DFT results

RbBiO2 (C2/c) by DFT (r2SCAN) → direction-averaged optical dielectric constant 3.712, static refractive index n(0) averaged over directions 1.927
CaLa2Ga3 (P4/mmm, tetragonal) by hybrid DFT (HSE06) → mean atomic volume 26.2 Å³ per atom
Ag2Pd2Ni (P2/m, monoclinic) by EAM (force field) → Hill-averaged shear modulus GH 40.76 GPa, E_Hill 112.0 GPa, maximum zone-centre vibrational frequency of the computational cell 228.3 cm-1, Pd4Ni–Ag4Ni mixing energy (R-3m endmembers as reference) 54.12 meV per atom, Poisson's ratio νH in the Hill approximation 0.374, vL (polycrystal) 4.330 km s⁻¹
Sr2Ge (Fm-3m) by SevenNet-0 (machine-learned potential) (remark: without LO-TO splitting) → highest optical phonon frequency at Γ 96 cm-1